Computed values

crystal	symmetry	case	theory	remark	result
Mn5Si3	P63/mcm	Sb substituting for Si, 8.33% Sb	PBEsol	doubtful	D(E) averaged from about 0.4 eV below to about 0.4 eV above E$_{F}$ 1.114 states/eV per atom; spin polarization ratio near the Fermi energy 2.75 %; total spin magnetic moment of the cell 1.977 μ_B; highest spin magnetic moment among all atomic sites 2.412 μ_B
hexagonal Y$_{5}$Ge$_{3}$O	P6$_{3}$/mcm, No. 193	nitrogen atom occupying an oxygen lattice site, site fraction 1/4	r2SCAN	-	D(E) averaged from about 0.4 eV below to about 0.4 eV above E$_{F}$ 0.328 states/eV per atom